Q: What does transition-state theory on r²SCAN+rVV10 give for the reaction O-H* + HfCl4 → O-HfCl3* + HCl at a full inhibitor layer of pivalic acid (bound by tBuCOOH + OH* → C5H9O2* + H2O; 3.3 per nm²) on amorphous HfO₂ with 6.7×10¹⁴ OH/cm² (1.19 nm² surface unit cell, gas-phase pressure of 10 Pa) (remark: not checked against measurements; one patch of a glass that a learned potential made; the inhibitors move aside, over an unknown barrier; with estimated vibrations)?
A: The Arrhenius-form activation energy for release of the gaseous product from the surface at 250 °C is 0.72 eV, the log10 of the prefactor of desorption of the gaseous product in s⁻¹ at 250 °C is 14.2 and the decadic logarithm of the rate constant for release of the gaseous product from the surface in s⁻¹ at 250 °C is 7.3.